{"formula": "rhombohedral La3Zn2Sb3O14", "sg": "R-3m, No. 166", "xc": "r2SCAN meta-GGA", "energy above hull [meV/atom]": 0.0, "cohesive energy [eV/atom]": 5.24, "density [g/cm³]": 6.54, "formation energy with spin-orbit coupling [eV/atom]": -2.410}
{"formula": "orthorhombic Na2CdTiF8", "sg": "Cmmm, No. 65", "xc": "r2SCAN meta-GGA", "mean Bader basin volume (Na) [Å³]": 8.1, "mean Bader basin volume (Cd) [Å³]": 16.2, "mean Bader basin volume (Ti) [Å³]": 6.5, "mean Bader basin volume (F) [Å³]": 16.2}
{"formula": "rhombohedral Pt3Au3Te8", "sg": "R-3m, No. 166", "xc": "r²SCAN+rVV10", "mean Bader basin volume (Pt) [Å³]": 21.0, "mean Bader basin volume (Au) [Å³]": 27.2, "mean Bader basin volume (Te) [Å³]": 28.7}
{"formula": "orthorhombic CaIn2SnBi2", "sg": "Pmc21, No. 26", "xc": "r²SCAN+rVV10", "states at the Fermi level per eV per atom of its element (Bi 6p)": 0.29}